| formula | system | method | z − z$_{mid}$, with z$_{mid}$ the mid-plane of the sheet [Å] | electrons lost by Ga according to Bader charge analysis [e] | local magnetic moment on the Ga atom from Hirshfeld partitioning [μ_B] | total spin magnetic moment [μ_B] | minimum Ga–Se distance [Å] | energy cost of deforming the sheet [eV] |
|---|---|---|---|---|---|---|---|---|
| one Ga atom on free-standing monolayer 1T-PtSe2 with one Pt vacancy | at the transition state for passing through | r2SCAN+rVV10 | 2.66 | 0.68 | 0.02 | 1 | 2.52 | 0.56 |